Calculated properties

With HSE06 hybrid DFT, we obtain for ordered In0.5Ga1.5S3 (P1, No. 1) a volume of 23.1 Å^3/atom.
Calculations on Hf2Rh3Ti (P4/mmm, No. 123) with PET-MAD-S 1.6 (machine-learned potential) yield a ΔH_f of -0.84 eV/atom.
Calculations on CrGa2Mn3 (Amm2, No. 38) with MACE-MPA-0 (machine-learned potential) yield a bulk elastic modulus of 120 GPa.
Calculations on a neutral Ag interstitial in Ag2SnSiTe4 (Fmm2) (32-atom cell, from the pure elements) with PBEsol+D3 (remark: doubtful: it includes the strain energy of another functional's geometry) yield a formation energy E_f of 0.87 eV.
Calculations on a V_Cu⁰ center in CuIn4 (C2/m, No. 12) (supercell of 30 atoms, under indium-rich conditions) with HSE06 hybrid DFT (remark: doubtful: it includes the strain energy of another functional's geometry) yield a formation energy E_f of 0.57 eV.
With HSE12, we obtain for the (010) face of Ag2Ba2CaS4 (C2/m, No. 12) (d_slab = 8.1 Å) a computed energy band gap of 2.17 eV.
With PET-OMAD-S (machine-learned potential), we obtain for the (11-20) surface of V4ZnGeC2 (P-6m2) (7.3 Å film) a surface energy of 2.70 J/m².
Calculations on WMo2Cr (F-43m) with DFT (PBEsol) yield a bulk elastic modulus of 289 GPa.